Simulation summary

[a collision-limit estimate on r2SCAN-D4//PBE0-D3(BJ)] gas-phase reaction [Zn(Me-amd)2]2 → 2 Zn(Me-amd)2, Me-amd: N,N'-dimethylacetamidinato (remark: not checked against measurements): log10 of the upper-bound first-order rate constant (s⁻¹) in the high-pressure limit at 200 °C = 6.5, log10 of the upper-bound first-order rate constant (s⁻¹) in the high-pressure limit at 300 °C = 9.1, log10 of the upper-bound first-order rate constant (s⁻¹) in the high-pressure limit at 400 °C = 11.0
[rev-vdW-DF2] the reaction Ta(CO)2* → Ta(CO)* + CO* on Si-terminated TaSi2(10-12) (remark: this method puts whole depositions too far uphill; the surface itself rearranges): energy change of the surface reaction, each species adsorbed on its own = -0.21 eV